Simulation summary

When Ba2MgO3 (P-3m1) is calculated with MACE-MPA-0 (machine-learned potential) (remark: without LO-TO splitting), the highest optical phonon frequency at Γ is 437 1/cm.
We ran PET-OMat-S+D3(BJ) (machine-learned potential) on CsCl-type potassium hydride (+2.4% biaxial strain parallel to (001), zero out-of-plane strain) (remark: without LO-TO splitting) and found that its highest optical phonon frequency at Γ is 410 1/cm.
We ran DFT (r2SCAN) on FeB-type manganese monoboride (Pnma) (+1% (100) biaxial strain) (remark: without LO-TO splitting) and found that its highest optical phonon frequency at Γ is 753 1/cm.
When Rb2SrSnS4 (I-42m) (in the unit cell of K2SrSnS4) is calculated with DFT-PBEsol (remark: without LO-TO splitting), the highest optical phonon frequency at Γ is 326 1/cm.